Within PET-OMat-S (machine-learned potential), MoNbN (P3m1, no. 156) is found to have a stiffness matrix element C44 of 51.77 GPa, an isotropic Poisson ratio (VRH) of 0.341, a polycrystalline longitudinal sound velocity of 6.242 km/s, a polycrystalline transverse sound velocity of 3.064 km/s and a Debye temperature from elastic constants of 432.8 K.
Within PET-OMat-S (machine-learned potential), KLaSn₂S₆ (P4/mmm, no. 123) is found to have a stiffness matrix element C44 of 17.08 GPa, an isotropic Poisson ratio (VRH) of 0.330, a polycrystalline longitudinal sound velocity of 4.482 km/s, a polycrystalline transverse sound velocity of 2.259 km/s and a Debye temperature from elastic constants of 256.2 K.
Sc₂YAlO₆ (R3, no. 146) was studied in MACE-MPA-0+D3(BJ) (machine-learned potential), where its stiffness matrix element C44 equals 81.25 GPa, its isotropic Poisson ratio (VRH) equals 0.303, its polycrystalline longitudinal sound velocity equals 8.078 km/s, its polycrystalline transverse sound velocity equals 4.297 km/s and its Debye temperature from elastic constants equals 631.7 K.
La2PbSnO6 (R-3) was studied in MACE-MPA-0+D3(BJ) (machine-learned potential), where its stiffness matrix element C44 equals 31.75 GPa, its isotropic Poisson ratio (VRH) equals 0.309, its polycrystalline longitudinal sound velocity equals 4.295 km/s, its polycrystalline transverse sound velocity equals 2.260 km/s and its Debye temperature from elastic constants equals 297.2 K.
Hf₂GeSiO₈ (I-4, no. 82) was studied in MACE-MPA-0 (machine-learned potential), where its stiffness matrix element C44 equals 76.71 GPa, its isotropic Poisson ratio (VRH) equals 0.311, its polycrystalline longitudinal sound velocity equals 6.672 km/s, its polycrystalline transverse sound velocity equals 3.495 km/s and its Debye temperature from elastic constants equals 535.8 K.
NiSi₂ (Fm-3m, no. 225) was studied in DFT (PBEsol), where its stiffness matrix element C44 equals 75.81 GPa.
Within PET-MAD-S 1.6 (machine-learned potential), V₄Au₅ (I4/mmm, no. 139) is found to have a stiffness matrix element C44 of 70.60 GPa and an isotropic Poisson ratio (VRH) of 0.424.
B2 AuCd (Pm-3m, no. 221) was studied in BLYP, where its stiffness matrix element C44 equals 36.78 GPa and its isotropic Poisson ratio (VRH) equals 0.442. In experiments on it, the C44 is 43.9 GPa (bcc, single crystal, ordered).
Nb5MoC3B3 (P3m1) was studied in PET-MAD-S 1.6 (machine-learned potential), where its stiffness matrix element C44 equals 130.5 GPa, its isotropic Poisson ratio (VRH) equals 0.354, its polycrystalline longitudinal sound velocity equals 7.601 km/s, its polycrystalline transverse sound velocity equals 3.609 km/s and its Debye temperature from elastic constants equals 533.3 K.
Within MACE-MPA-0 (machine-learned potential), InY2AlN4 (P-4m2) is found to have a stiffness matrix element C44 of 40.64 GPa, an isotropic Poisson ratio (VRH) of 0.316, a polycrystalline longitudinal sound velocity of 6.167 km/s, a polycrystalline transverse sound velocity of 3.200 km/s and a Debye temperature from elastic constants of 432.2 K.
Within MACE-MPA-0 (machine-learned potential), CdZnO₂ (P-4m2, no. 115) is found to have a stiffness matrix element C44 of 38.17 GPa, an isotropic Poisson ratio (VRH) of 0.387, a polycrystalline longitudinal sound velocity of 4.907 km/s, a polycrystalline transverse sound velocity of 2.110 km/s and a Debye temperature from elastic constants of 290.9 K.
Pb2Si3CGe4 (R3m) was studied in PET-MAD-S 1.6 (machine-learned potential), where its stiffness matrix element C44 equals 25.60 GPa, its isotropic Poisson ratio (VRH) equals 0.360, its polycrystalline longitudinal sound velocity equals 3.858 km/s, its polycrystalline transverse sound velocity equals 1.805 km/s and its Debye temperature from elastic constants equals 213.4 K.
HfZrCo₆B (P4mm, no. 99) was studied in SevenNet-0 (machine-learned potential) (remark: doubtful: it relaxed to a cell whose proportions differ from the given one's by over 8%), where its stiffness matrix element C44 equals 52.43 GPa.
Within SevenNet-0+D3(BJ) (machine-learned potential), Ga₄Te₂SeS (P3m1, no. 156) is found to have a stiffness matrix element C44 of 7.48 GPa and an isotropic Poisson ratio (VRH) of 0.307.
MgCd₃Se₂Te₂ (P3m1, no. 156) was studied in PET-OMat-S (machine-learned potential), where its stiffness matrix element C44 equals 12.01 GPa.
Within DFT (PBEsol), Ba₂InSbO₆ (P4/mmm, no. 123) is found to have a stiffness matrix element C44 of 68.23 GPa, an isotropic Poisson ratio (VRH) of 0.254, a polycrystalline longitudinal sound velocity of 5.871 km/s, a polycrystalline transverse sound velocity of 3.372 km/s and a Debye temperature from elastic constants of 458.9 K.
SnSb2O6 (R3) was studied in SevenNet-l3i5 (machine-learned potential), where its stiffness matrix element C44 equals 23.67 GPa, its isotropic Poisson ratio (VRH) equals 0.329, its polycrystalline longitudinal sound velocity equals 3.308 km/s, its polycrystalline transverse sound velocity equals 1.669 km/s and its Debye temperature from elastic constants equals 222.8 K.
Within PET-OMat-S (machine-learned potential), Cd2PCl (P3m1) is found to have a stiffness matrix element C44 of 5.61 GPa, an isotropic Poisson ratio (VRH) of 0.320, a polycrystalline longitudinal sound velocity of 3.046 km/s, a polycrystalline transverse sound velocity of 1.566 km/s and a Debye temperature from elastic constants of 169.1 K.
RuCoAl₂ (P4/mmm, no. 123) was studied in SevenNet-0 (machine-learned potential), where its stiffness matrix element C44 equals 72.97 GPa, its isotropic Poisson ratio (VRH) equals 0.369, its polycrystalline longitudinal sound velocity equals 6.193 km/s, its polycrystalline transverse sound velocity equals 2.822 km/s and its Debye temperature from elastic constants equals 406.1 K.
Within Stillinger-Weber (force field), Hg7ZnSe3Te5 (R3m) is found to have a stiffness matrix element C44 of 14.36 GPa, an isotropic Poisson ratio (VRH) of 0.344, a polycrystalline longitudinal sound velocity of 2.948 km/s, a polycrystalline transverse sound velocity of 1.438 km/s and a Debye temperature from elastic constants of 153.4 K.
Within rigid-ion Morse (force field), BaSrZr₂O₆ (Amm2, no. 38) (remark: doubtful) is found to have a stiffness matrix element C44 of 75.59 GPa, an isotropic Poisson ratio (VRH) of 0.263, a polycrystalline longitudinal sound velocity of 7.429 km/s, a polycrystalline transverse sound velocity of 4.211 km/s and a Debye temperature from elastic constants of 570.6 K.
Mo (Im-3m, no. 229) was studied in DFT (PBEsol), where its stiffness matrix element C44 equals 109.8 GPa, its m.p. equals 2796 K, its isotropic Poisson ratio (VRH) equals 0.301, its polycrystalline longitudinal sound velocity equals 6.599 km/s, its polycrystalline transverse sound velocity equals 3.523 km/s and its Debye temperature from elastic constants equals 471.3 K. Measurements on it find a C44 of 110 GPa (bcc), a melting point of 2620 °C (approximate), a Poisson's ratio of 0.32 (bcc, 298 K), a longitudinal speed of sound of 6250 m/s (298 K), a transverse speed of sound of 3350 m/s (bcc) and a Debye temperature of 460 K (calorimetric, natural isotopic composition).
Pb3BPO3 (P63/mmc) was studied in DFT (PBEsol), where its stiffness matrix element C44 equals 16.03 GPa, its isotropic Poisson ratio (VRH) equals 0.300, its polycrystalline longitudinal sound velocity equals 3.185 km/s, its polycrystalline transverse sound velocity equals 1.703 km/s and its Debye temperature from elastic constants equals 216.9 K.
Within DFT-LDA, osbornite (TiN) is found to have a stiffness matrix element C44 of 176.0 GPa, an isotropic Poisson ratio (VRH) of 0.232, a polycrystalline longitudinal sound velocity of 10.38 km/s, a polycrystalline transverse sound velocity of 6.134 km/s and a Debye temperature from elastic constants of 968.1 K. In experiments on TiN (Fm-3m), the C44 is 170 GPa (cubic), the Poisson's ratio is 0.19 (cubic), the longitudinal speed of sound is 9.4 km/s (Brillouin scattering), the transverse speed of sound is 5.72 km/s (Brillouin scattering) and the Debye temperature is 636 K (B1, calorimetric, computed per mole of metal atoms only, low-temperature specific heat).
CrNbC2 (P-6m2) was studied in PET-OMat-S (machine-learned potential), where its stiffness matrix element C44 equals 177.6 GPa, its isotropic Poisson ratio (VRH) equals 0.231, its polycrystalline longitudinal sound velocity equals 8.771 km/s, its polycrystalline transverse sound velocity equals 5.186 km/s and its Debye temperature from elastic constants equals 794.3 K.
Pb₃SnSeTe₃ (P4/mmm, no. 123) was studied in DFT (PBEsol), where its stiffness matrix element C44 equals 14.93 GPa, its isotropic Poisson ratio (VRH) equals 0.255, its polycrystalline longitudinal sound velocity equals 3.280 km/s, its polycrystalline transverse sound velocity equals 1.882 km/s and its Debye temperature from elastic constants equals 197.3 K.
Sn₂SSe (R-3m, no. 166) (on the lattice of Pb2SSe) was studied in DFT (PBEsol), where its stiffness matrix element C44 equals 37.90 GPa, its isotropic Poisson ratio (VRH) equals 0.220, its polycrystalline longitudinal sound velocity equals 3.834 km/s, its polycrystalline transverse sound velocity equals 2.298 km/s and its Debye temperature from elastic constants equals 252.2 K.
BP (P6₃/mmc, no. 194) was studied in DFT-LDA, where its stiffness matrix element C44 equals 7.49 GPa and its isotropic Poisson ratio (VRH) equals 0.232. Experiment gives BP (F-43m) a Poisson's ratio of 0.19.
Within DFT (r2SCAN), Ac₂ZnGe (Fm-3m, no. 225) (on the lattice of Ac2ZnSn) is found to have a stiffness matrix element C44 of 18.58 GPa, an isotropic Poisson ratio (VRH) of 0.276, a polycrystalline longitudinal sound velocity of 2.747 km/s, a polycrystalline transverse sound velocity of 1.528 km/s and a Debye temperature from elastic constants of 158.9 K.
Within DFT (PBEsol), Cu3Au-type Ni₃Mn is found to have a stiffness matrix element C44 of 147.7 GPa, a maximum spin magnetic moment on a single atom of 3.060 Bohr magnetons, an isotropic Poisson ratio (VRH) of 0.277, a polycrystalline longitudinal sound velocity of 6.216 km/s, a polycrystalline transverse sound velocity of 3.453 km/s and a Debye temperature from elastic constants of 518.6 K. Experimentally, it has an ordered moment of 3.15 μB (for Mn, atomically ordered alloy, approximate value).
In2NAs (P-4m2) was studied in SevenNet-l3i5 (machine-learned potential), where its stiffness matrix element C44 equals 27.15 GPa, its isotropic Poisson ratio (VRH) equals 0.374, its empirical-model Hv equals 3.103 GPa, its polycrystalline longitudinal sound velocity equals 4.072 km/s, its polycrystalline transverse sound velocity equals 1.829 km/s and its Debye temperature from elastic constants equals 220.8 K.
Within SevenNet-0 (machine-learned potential), Au₂O₃Cl (R-3m, no. 166) is found to have a stiffness matrix element C44 of 9.39 GPa.